Crystal  Space group  System  Functional  Result
In4Te2SeS  No. 160  -  r2SCAN+rVV10  ΔEf -0.5 eV/atom
Ag2Te2S  No. 12  uniaxial strain ∥ [010]: -3%  r2SCAN  density of states within about 0.2 eV of the Fermi energy 0.399 states/eV per atom; strain energy Es 1.402 meV atom⁻¹; stress along the uniaxial loading direction (positive for tension) -0.633 GPa